Calculated properties

DFT-r2SCAN predicts that an extra Li atom in amorphous Ta3N5 (charge +1, Fermi level at mid-gap, mean over cells' lowest sites) (remark: not checked against measurements; a learned potential made the glass) has a solution energy with respect to elemental bulk Li of -2.80 eV and a solution energy (atomic Li reference) of -4.37 eV. transition-state theory on optB88-vdW//r2SCAN+rVV10 predicts that the reaction O-H* + MoO2Cl2 → O-MoOCl2(OH)* on amorphous TiO2 with 4.1 OH per nm² (1.46 nm² cell, gas at 10 Pa) (remark: r2SCAN+rVV10 missed its lab check on sticking probabilities; a lower path may exist; one patch of a glass that a learned potential made; the product can fall back, so it assumes a further step that takes 1 s; with estimated vibrations) has a base-10 logarithm of the per-site net rate in s⁻¹ at 150 °C, assuming no competing reactions of -1.3, a base-10 logarithm of the per-site net rate in s⁻¹ at 250 °C, assuming no competing reactions of -3.1, a base-10 logarithm of the per-site net rate in s⁻¹ at 350 °C, assuming no competing reactions of -4.9 and a base-10 logarithm of the per-site net rate in s⁻¹ at 450 °C, assuming no competing reactions of -6.1. DFT-HSE06 gives migration of the As interstitial in 4H-silicon carbide (path: the lowest for long-range travel within one plane, charge +1) (remark: a change of spin could lower the barrier; a rival form or path lies close; the supercell may bias an open shell's anisotropy; not checked against measurements) a lowest principal value of the elastic dipole difference, saddle point minus orientation-averaged ground state (positive = expansive) of -19.4 eV, a ΔP$_{2}$ (ΔP$_{1}$ ≤ ΔP$_{2}$ ≤ ΔP$_{3}$), principal values of the saddle-point elastic dipole minus the orientation-averaged ground-state dipole, positive = expansive of -4.5 eV and a highest principal value of the activation elastic dipole tensor (saddle point minus orientation-averaged ground state, positive for expansion) of -2.7 eV. PBE0-D3(BJ)//ωB97X-D3(BJ) gives gaseous CoCp(CO)⁺ (quartet, cation of: carbonyl(cyclopentadienyl)cobalt) (remark: the doublet is spin-contaminated, so the true gap may differ much; a ground state's spin is unsure) a relative electronic energy of the doublet state (quartet = 0) of 0.21 eV. transition-state theory on optB88-vdW//r2SCAN+rVV10 gives the reaction [C4H10N]* + HfCl4 → Cl* + [C4H10N]HfCl3 at a full inhibitor layer of butylamine (bound by BuNH2 → C4H10N* + ½ H2; 6.1 per nm²), less one molecule per cell, on bare Cu(111) surface (1.48 nm² surface unit cell, gas-phase pressure of 10 Pa) (remark: not checked against measurements; with estimated vibrations) an E$_{a}$ for desorption of the gaseous product (Arrhenius, 250 °C) of 1.04 eV and a log10 of the desorption rate constant of the gaseous product in s⁻¹ at 250 °C of 8.9. r2SCAN with semicore states predicts that a Ga atom (bonded to 4 O at 1.82 to 1.90 Å) in amorphous oxide with a metal composition of In:Ga:Zn = 2:1:1 (defect-free, melt-quenched sample 4) (remark: such values missed their lab check; a learned potential made the glass) has a ⁷¹Ga C_Q of 23.2 MHz. scalar-relativistic r2SCAN gives an isolated pair of neutral C and In atoms (lowest electronic state found, positive if the In end is positive) a dipole moment at a separation of 0.15 Å of 0.23 D, a dipole moment at a separation of 0.2 Å of -0.60 D, a dipole moment at a separation of 0.25 Å of -0.42 D, a dipole moment at a separation of 0.3 Å of 1.23 D, a dipole moment at a separation of 0.35 Å of 0.80 D and a dipole moment at a separation of 0.4 Å of 0.20 D. DD-r2SCAN predicts that the point defect $\mathrm{Zn_{i}}$ in silicon (μ$_{tot}$(q = +2) = 0 μB, μ$_{tot}$(q = +1) = 1 μB) (remark: such barriers missed their lab check, and real ones can be far lower) has an E$_{b}$,p (classical, CC diagram, q = +1 before capture) of 1.22 eV and a Marcus barrier height for hole trapping at the defect with charge +1 of 1.35 eV.